When rhombohedral CdSnF6 (R-3, rhombohedral) is calculated with r2SCAN, the electric field gradient V_zz at Cd is -1.85 ×10²¹ V/m², the Cd quadrupolar asymmetry parameter η_Q is 0.00, the electric field gradient V_zz at Sn is -1.27 ×10²¹ V/m², the Sn quadrupolar asymmetry parameter η_Q is 0.00, the electric field gradient V_zz at F is 13.0 ×10²¹ V/m² and the F quadrupolar asymmetry parameter η_Q is 0.22.

We ran r²SCAN+rVV10 on monoclinic K2AlP2S7 (C2/m, monoclinic) and found that its electric field gradient V_zz at K is 0.51 ×10²¹ V/m², its K quadrupolar asymmetry parameter η_Q is 0.05, its size of the K NMR quadrupolar coupling C_Q is 0.738 MHz, its highest-frequency K NQR line is 0.369 MHz, its electric field gradient V_zz at Al is -1.65 ×10²¹ V/m² and its Al quadrupolar asymmetry parameter η_Q is 0.15.